Calculated properties

r²SCAN+rVV10 with HSE06 band edges gives F_S in rhombohedral Sr4Se3S (space group R-3m) (optimal growth conditions for forming the defect) (remark: further charges may be stable) a ΔEf(q = +1) with the Fermi energy at the VBM of -1.69 eV and a ΔEf(q = -1) with the Fermi energy at the VBM of 4.50 eV.